Calculated properties

r2SCAN+U shifted to the HSE06 gap gives cobalt(III) phosphate (space group P2$_1$, No. 4) an optical absorption edge at 1 μm⁻¹ (direct transitions only) of 3.03 eV, a theoretical blueshift of the absorption onset from the bandgap of 0.03 eV, an optical absorption edge at 10 μm⁻¹ (direct transitions only) of 3.08 eV, an α at 589 nm (direct transitions only) of 0.00 per μm and an ideal solar cell efficiency η (thickness L = 0.5 μm, direct absorption) of 4.2 %.
r2SCAN+U shifted to the HSE06 gap gives CsTlUCl6 (space group P-31c) an optical absorption edge at 1 μm⁻¹ (direct transitions only) of 3.25 eV, a theoretical blueshift of the absorption onset from the bandgap of 0.07 eV, an optical absorption edge at 10 μm⁻¹ (direct transitions only) of 5.43 eV, an α at 589 nm (direct transitions only) of 0.00 per μm and an ideal solar cell efficiency η (thickness L = 0.5 μm, direct absorption) of 0.7 %.
r2SCAN+rVV10 shifted to the HSE06 gap predicts that C$_{13}$H$_{10}$FNO$_4$S (space group Pc, No. 7) has an optical absorption edge at 1 μm⁻¹ (direct transitions only) of 3.76 eV, a theoretical blueshift of the absorption onset from the bandgap of 0.04 eV, an optical absorption edge at 10 μm⁻¹ (direct transitions only) of 3.87 eV, an α at 589 nm (direct transitions only) of 0.00 per μm and an ideal solar cell efficiency η (thickness L = 0.5 μm, direct absorption) of 0.4 %.
r2SCAN+rVV10 shifted to the HSE06 gap predicts that AgMg2AlSe4 (space group I-42m) has an optical absorption edge at 1 μm⁻¹ (direct transitions only) of 3.08 eV, a theoretical blueshift of the absorption onset from the bandgap of 0.17 eV, an optical absorption edge at 10 μm⁻¹ (direct transitions only) of 4.16 eV, an α at 589 nm (direct transitions only) of 0.00 per μm and an ideal solar cell efficiency η (thickness L = 0.5 μm, direct absorption) of 4.0 %.
r2SCAN+U+rVV10 shifted to the HSE06 gap gives cesium tetrachlorocobaltate (space group Pnma, No. 62) an optical absorption edge at 1 μm⁻¹ (direct transitions only) of 4.73 eV, a theoretical blueshift of the absorption onset from the bandgap of 0.04 eV, an optical absorption edge at 10 μm⁻¹ (direct transitions only) of 4.84 eV, an α at 589 nm (direct transitions only) of 0.00 per μm and an ideal solar cell efficiency η (thickness L = 0.5 μm, direct absorption) of 0.0 %.
r2SCAN+U shifted to the HSE06 gap gives Ba3CaFe2O9 (space group P63/mmc) an optical absorption edge at 1 μm⁻¹ (direct transitions only) of 2.96 eV, a theoretical blueshift of the absorption onset from the bandgap of 0.23 eV, an optical absorption edge at 10 μm⁻¹ (direct transitions only) of 3.16 eV, an α at 589 nm (direct transitions only) of 0.00 per μm and an ideal solar cell efficiency η (thickness L = 0.5 μm, direct absorption) of 4.8 %.
r2SCAN+rVV10 shifted to the HSE06 gap predicts that BaAl$_2$Se$_4$ (space group I4/m, No. 87) has an optical absorption edge at 1 μm⁻¹ (direct transitions only) of 3.66 eV, a theoretical blueshift of the absorption onset from the bandgap of 0.11 eV, an optical absorption edge at 10 μm⁻¹ (direct transitions only) of 4.43 eV, an α at 589 nm (direct transitions only) of 0.00 per μm and an ideal solar cell efficiency η (thickness L = 0.5 μm, direct absorption) of 0.6 %.
r2SCAN+rVV10 shifted to the HSE06 gap gives CH6MnN10 (space group P21/c) an optical absorption edge at 1 μm⁻¹ (direct transitions only) of 4.11 eV, a theoretical blueshift of the absorption onset from the bandgap of 0.12 eV, an optical absorption edge at 10 μm⁻¹ (direct transitions only) of 4.26 eV, an α at 589 nm (direct transitions only) of 0.00 per μm and an ideal solar cell efficiency η (thickness L = 0.5 μm, direct absorption) of 0.0 %.
r2SCAN shifted to the HSE06 gap gives ZnCm2(SO4)2(TeO3)2 (space group P-1) an optical absorption edge at 1 μm⁻¹ (direct transitions only) of 5.94 eV, a theoretical blueshift of the absorption onset from the bandgap of 0.11 eV, an optical absorption edge at 10 μm⁻¹ (direct transitions only) of 6.05 eV, an α at 589 nm (direct transitions only) of 0.00 per μm and an ideal solar cell efficiency η (thickness L = 0.5 μm, direct absorption) of 0.0 %.
r2SCAN shifted to the HSE06 gap predicts that BaSr$_2$TeO$_6$ (space group P2$_1$/c, No. 14) has an optical absorption edge at 1 μm⁻¹ (direct transitions only) of 5.53 eV, a theoretical blueshift of the absorption onset from the bandgap of 0.59 eV, an optical absorption edge at 10 μm⁻¹ (direct transitions only) of 6.05 eV, an α at 589 nm (direct transitions only) of 0.00 per μm and an ideal solar cell efficiency η (thickness L = 0.5 μm, direct absorption) of 0.0 %.
r2SCAN+rVV10 shifted to the HSE06 gap gives zirconium molybdate (space group C2/m, No. 12) an optical absorption edge at 1 μm⁻¹ (direct transitions only) of 4.48 eV, a theoretical blueshift of the absorption onset from the bandgap of 0.19 eV, an optical absorption edge at 10 μm⁻¹ (direct transitions only) of 4.77 eV, an α at 589 nm (direct transitions only) of 0.00 per μm and an ideal solar cell efficiency η (thickness L = 0.5 μm, direct absorption) of 0.0 %.
r2SCAN shifted to the HSE06 gap gives PbZrF6 (space group Cmme) an optical absorption edge at 1 μm⁻¹ (direct transitions only) of 6.84 eV, a theoretical blueshift of the absorption onset from the bandgap of 0.27 eV, an optical absorption edge at 10 μm⁻¹ (direct transitions only) of 7.00 eV, an α at 589 nm (direct transitions only) of 0.00 per μm and an ideal solar cell efficiency η (thickness L = 0.5 μm, direct absorption) of 0.0 %.
r2SCAN+rVV10 shifted to the HSE06 gap gives C$_2$H$_5$Cu$_2$N$_5$O$_5$S (space group P2$_1$/c, No. 14) an optical absorption edge at 1 μm⁻¹ (direct transitions only) of 3.27 eV, a theoretical blueshift of the absorption onset from the bandgap of 0.02 eV, an optical absorption edge at 10 μm⁻¹ (direct transitions only) of 3.46 eV, an α at 589 nm (direct transitions only) of 0.00 per μm and an ideal solar cell efficiency η (thickness L = 0.5 μm, direct absorption) of 2.4 %.
r2SCAN+U+rVV10 shifted to the HSE06 gap predicts that NiSb2F8·6H2O (space group P21/c) has an optical absorption edge at 1 μm⁻¹ (direct transitions only) of 6.50 eV, a theoretical blueshift of the absorption onset from the bandgap of 0.18 eV, an optical absorption edge at 10 μm⁻¹ (direct transitions only) of 6.96 eV, an α at 589 nm (direct transitions only) of 0.00 per μm and an ideal solar cell efficiency η (thickness L = 0.5 μm, direct absorption) of 0.0 %.
r2SCAN shifted to the HSE06 gap predicts that sodium gallate (space group R-3m, No. 166) has an optical absorption edge at 1 μm⁻¹ (direct transitions only) of 5.34 eV, a theoretical blueshift of the absorption onset from the bandgap of 0.30 eV, an optical absorption edge at 10 μm⁻¹ (direct transitions only) of 5.78 eV, an α at 589 nm (direct transitions only) of 0.00 per μm and an ideal solar cell efficiency η (thickness L = 0.5 μm, direct absorption) of 0.0 %.
r2SCAN+rVV10 shifted to the HSE06 gap predicts that C15H12ClNO2 (space group C2) has an optical absorption edge at 1 μm⁻¹ (direct transitions only) of 4.77 eV, a theoretical blueshift of the absorption onset from the bandgap of 0.07 eV, an optical absorption edge at 10 μm⁻¹ (direct transitions only) of 4.89 eV, an α at 589 nm (direct transitions only) of 0.00 per μm and an ideal solar cell efficiency η (thickness L = 0.5 μm, direct absorption) of 0.0 %.
r2SCAN shifted to the HSE06 gap predicts that SrGa2O(BO3)2 (space group R32) has an optical absorption edge at 1 μm⁻¹ (direct transitions only) of 5.81 eV, a theoretical blueshift of the absorption onset from the bandgap of 0.10 eV, an optical absorption edge at 10 μm⁻¹ (direct transitions only) of 7.33 eV, an α at 589 nm (direct transitions only) of 0.00 per μm and an ideal solar cell efficiency η (thickness L = 0.5 μm, direct absorption) of 0.0 %.
r2SCAN shifted to the HSE06 gap gives rorisite (CaClF) (space group P4/nmm) an optical absorption edge at 1 μm⁻¹ (direct transitions only) of 7.69 eV, a theoretical blueshift of the absorption onset from the bandgap of 0.40 eV, an optical absorption edge at 10 μm⁻¹ (direct transitions only) of 8.40 eV, an α at 589 nm (direct transitions only) of 0.00 per μm and an ideal solar cell efficiency η (thickness L = 0.5 μm, direct absorption) of 0.0 %.
r2SCAN+rVV10 shifted to the HSE06 gap gives C$_9$H$_{10}$Br$_3$NO (space group P-1, No. 2) an optical absorption edge at 1 μm⁻¹ (direct transitions only) of 4.65 eV, a theoretical blueshift of the absorption onset from the bandgap of 0.07 eV, an optical absorption edge at 10 μm⁻¹ (direct transitions only) of 5.58 eV, an α at 589 nm (direct transitions only) of 0.00 per μm and an ideal solar cell efficiency η (thickness L = 0.5 μm, direct absorption) of 0.0 %.
r2SCAN shifted to the HSE06 gap predicts that NaYb(CO3)F2 (space group Pnma) has an optical absorption edge at 1 μm⁻¹ (direct transitions only) of 4.22 eV, a theoretical blueshift of the absorption onset from the bandgap of 0.01 eV, an optical absorption edge at 10 μm⁻¹ (direct transitions only) of 4.25 eV, an α at 589 nm (direct transitions only) of 0.00 per μm and an ideal solar cell efficiency η (thickness L = 0.5 μm, direct absorption) of 0.0 %.
r2SCAN shifted to the HSE06 gap with spin–orbit coupling predicts that RbPb$_2$YF$_8$ (space group Pmmm, No. 47) has an optical absorption edge at 1 μm⁻¹ (direct transitions only) of 5.74 eV, a theoretical blueshift of the absorption onset from the bandgap of 0.42 eV, an optical absorption edge at 10 μm⁻¹ (direct transitions only) of 5.89 eV, an α at 589 nm (direct transitions only) of 0.00 per μm and an ideal solar cell efficiency η (thickness L = 0.5 μm, direct absorption) of 0.0 %.
r2SCAN shifted to the HSE06 gap gives Mg$_3$Al$_2$N$_4$ (space group C2/c, No. 15) an optical absorption edge at 1 μm⁻¹ (direct transitions only) of 4.16 eV, a theoretical blueshift of the absorption onset from the bandgap of 0.07 eV, an optical absorption edge at 10 μm⁻¹ (direct transitions only) of 5.08 eV, an α at 589 nm (direct transitions only) of 0.00 per μm and an ideal solar cell efficiency η (thickness L = 0.5 μm, direct absorption) of 0.0 %.
r2SCAN+rVV10 shifted to the HSE06 gap gives H2Te2O3F4 (space group Fdd2) an optical absorption edge at 1 μm⁻¹ (direct transitions only) of 6.15 eV, a theoretical blueshift of the absorption onset from the bandgap of 0.00 eV, an optical absorption edge at 10 μm⁻¹ (direct transitions only) of 6.18 eV, an α at 589 nm (direct transitions only) of 0.00 per μm and an ideal solar cell efficiency η (thickness L = 0.5 μm, direct absorption) of 0.0 %.
r2SCAN+rVV10 shifted to the HSE06 gap predicts that VC$_{10}$O$_6$N$_3$H$_8$ (space group C2, No. 5) has an optical absorption edge at 1 μm⁻¹ (direct transitions only) of 4.18 eV, a theoretical blueshift of the absorption onset from the bandgap of 0.11 eV, an optical absorption edge at 10 μm⁻¹ (direct transitions only) of 4.73 eV, an α at 589 nm (direct transitions only) of 0.00 per μm and an ideal solar cell efficiency η (thickness L = 0.5 μm, direct absorption) of 0.0 %.